With PET-OMat-S (machine-learned potential), we obtain for Hf3ZrFe4 (P4/mmm) a B0 of 165 GPa. Calculations on Mg2LaAs2 (P-3m1) (+3% biaxial strain in the (0001) plane) with r2SCAN meta-GGA yield a lattice parameter a of 4.502 Å, a unit-cell edge length c of 7.098 Å, a density ρ of 4.497 g/cm3, an average nearest-neighbor distance of 2.784 Å, a minimum distance from La to its nearest neighbors of 3.184 Å and a maximum first-shell bond length around lanthanum of 3.184 Å. With HSE06 hybrid DFT, we obtain for antifluorite K2ReCl6 (Fm-3m) (+3% uniaxial strain along [001], other dimensions held) (remark: not the ground state) a calculated bandgap energy of 2.82 eV. With r2SCAN meta-GGA, we obtain for SrMg2AlGe (I4mm) (at the lattice parameters of SrMg2SnGe) (remark: doubtful: the average over energy may be far from the value at the Fermi level itself, and can even change the other way) a DOS near EF (about ±0.4 eV) of 0.296 states/eV per atom. With DFT (PBEsol), we obtain for Na2AuCoO4 (Pm) (at 6 GPa) a lattice parameter a of 3.194 Å, a b lattice parameter of 5.616 Å, a unit-cell edge length c of 5.675 Å, a density ρ of 6.225 g/cm3, an average nearest-neighbor distance of 1.952 Å and a minimum distance from Au to its nearest neighbors of 1.972 Å. With DFT-LDA, we obtain for FePdSe4 (C2/m) (120° magnetic spiral) a total magnetic moment per atom of 0.00 μB per atom. Calculations on Hf4CdC2As (P-6m2) with rMGGAC yield a reflectance R at λ = 589 nm of 43.11 %, an extinction coefficient at 589 nm of 2.293, a n at 193 nm of 1.886 and an extinction coefficient at 193 nm of 1.749. Calculations on MnFe6Co (P4/mmm) (+1.5% uniaxial deformation along [001], cell otherwise fixed) with DFT (PBEsol) yield a total magnetic moment per atom of 2.03 μB per atom.